compound & space group & system & functional & remark & result \\
\hline
Ti₄NbN₄ & I4/m & neutral missing niobium atom (v_Nb), relative to the pure elements, supercell of 36 atoms & PET-OMat-S (machine-learned potential) & - & E_form 1.56 eV \\
PtNi₂Cu₃ & P3m1 & - & r2SCAN & - & magnetic moment 0.22 μ_B/atom \\
Ba₂In₃GaO₈ & R-3m & - & r²SCAN+D4 & doubtful: it includes the strain energy of another functional's geometry & enthalpy of mixing ΔH_mix from the Fd-3m end members BaIn₂O₄ and BaGa₂O₄ 0.917 meV per atom \\
CaYAu2Ga4 & Amm2 & neutral Ga vacancy (site 1 of 2), 32-atom cell & PBEsol & - & mean density of states in a window of roughly ±0.4 eV centred on EF 0.339 states/eV per atom \\
RbKC₂ & Pnma & (010) surface, film 14.3 angstroms in thickness & PBEsol & - & calculated minimum direct band gap 2.758 eV \\
zinc tungstate (ZnWO₄) & P2/c & phosphorus replacing zinc (P_Zn), sublattice concentration 1/8 & r2SCAN & doubtful: two programs disagree under PBEsol & largest on-site spin moment 0.410 μ_B \\
Cs₃K₂LiBi₂ & R-3m & - & HSE06 & - & electron effective mass m* 0.14 m₀ \\
U₂Co₂Al & P4/mbm & iron replacing cobalt (Fe_Co), sublattice concentration 1/12 & LDA & - & mean density of states in a window of roughly ±0.4 eV centred on EF 2.021 states/eV per atom \\
Zr₂V₃Cr & R-3m & titanium replacing vanadium (Ti_V), sublattice concentration 1/12 & mBEEF & doubtful: it includes the strain energy of another functional's geometry & ΔE_sub 0.27 eV \\
NaLiCuF6 & P312 & - & PBEsol & - & lowest zone-center optical phonon frequency (negative if imaginary) 71.15 1/cm \\
NaH3Co2Mo2O10 & C2/m & Cu substituting for Co, 1 in 4 & r2SCAN & - & largest on-site spin moment 2.640 μ_B \\
Y₂Sc₄O₉ & Cm & - & HSE06 & - & calculated largest gap near EF 5.315 eV; calculated energy of the lowest unoccupied state relative to the highest occupied state 5.315 eV \\
thorium monoselenide (ThSe) & - & thin film exposing the (110) face, t ≈ 10 Å, outermost Th atoms replaced with Y & HSE06 & - & WF 2.13 eV \\
Ti₄VPd₃ & P4/mmm & (110) surface, film 4.1 angstroms in thickness & LDA & - & WF 3.86 eV \\
Cu₂ZnSiSe₂Te₂ & C2 & arsenic replacing tellurium (As_Te), sublattice concentration 1/12 & HSE06 & - & calculated largest gap near EF 1.247 eV; calculated energy of the lowest unoccupied state relative to the highest occupied state 0.000 eV \\
SnGeSe₄ & P2₁/m & - & rev-vdW-DF2 & - & calculated band-gap energy 0.00 eV \\
Ta₂NiAl₃ & P6₃/mmc & (10-10) surface, film 13.2 angstroms in thickness & TASK & - & WF 3.97 eV \\
Ta₂Mo & I4/mmm & (110) surface, film 11.3 angstroms in thickness & EAM (force field) & - & specific surface energy 2.07 J/m^2 \\
Fe3ZnC & Pm-3m & Ga substituting for Zn, 1 in 8 & PBEsol+DMFT & - & largest persistent d-electron local moment in the paramagnet 1.217 μ_B; largest unscreened (instantaneous) d-shell local moment 2.052 μ_B \\
BaAu₃Ge & I4mm & - & HSE06 & doubtful: it includes the strain energy of another functional's geometry & E_form -0.51 eV atom⁻¹ \\
ScTiN & Pnma & neutral scandium antisite on the titanium site (Sc_Ti), 24-atom simulation cell & TM & - & mean density of states in a window of roughly ±0.4 eV centred on EF 0.759 states/eV per atom \\
4Hb-TaSe2 & P63/mmc & Ni substituting for Ta (site 2 of 2), 1 in 12 & PBEsol & - & mean density of states in a window of roughly ±0.4 eV centred on EF 0.607 states/eV per atom; largest on-site spin moment 0.000 μ_B \\
LaYO3 & P6/mmm & (10-11) surface, 8.1 Å film & r2SCAN & - & EA 1.24 eV \\
Ti4Fe3Rh & P4/mmm & - & PET-OMat-S (machine-learned potential) & - & mean atomic volume 13.4 A^3/atom \\
Li₅ReN₄ & Pmmn & (010) surface, film 10.0 angstroms in thickness & PBEsol & - & EA 1.61 eV \\
FePt₄ & I4/m & - & MEAM (force field) & - & B0 269 GPa \\
TiIrO₄ & I4₁md & (110) surface, film 9.3 angstroms in thickness & HSE06 & doubtful: it includes the strain energy of another functional's geometry & specific surface energy 1.35 J/m^2 \\
La₅CoSn & P4/mmm & gold replacing cobalt (Au_Co), sublattice concentration 1/4 & BEEF-vdW & - & mean density of states in a window of roughly ±0.4 eV centred on EF 1.293 states/eV per atom \\
Sr2Zn6Sn3 & P31m & neutral Sr-on-Sn antisite, 33-atom cell & r2SCAN & - & mean density of states in a window of roughly ±0.4 eV centred on EF 0.248 states/eV per atom \\
VCoSi & R-3m & - & PBEsol & - & E_form -0.25 eV atom⁻¹ \\
Mg₄ZnGa & - & thin film exposing the (110) face, ≈12-Å-thick layer & HSE06 & doubtful & mean density of states in a window of roughly ±0.2 eV centred on EF 0.380 states/eV per atom \\
Ag₂IrF₆ & P-31m & neutral missing fluorine atom (v_F), 27-atom simulation cell & r2SCAN & - & spin polarisation near the Fermi level -70.47 %; net spin magnetization integrated over the cell 2 μ_B; largest on-site spin moment 0.456 μ_B \\